1. AsBGaSb in Pmm2, #25: WC (remark: doubtful: it includes the strain energy of another functional's geometry) formation enthalpy 0.19 eV/atom
2. O10SbTa3 in Amm2, #38: DFT-PBE formation enthalpy -2.39 eV/atom
3. Fe2NiRu2 in I4mm, #107: PET-OMat-S (machine-learned potential) formation enthalpy 0.13 eV/atom
4. LiCuTa2O6 in R3: DFT-PBE formation enthalpy -2.37 eV/atom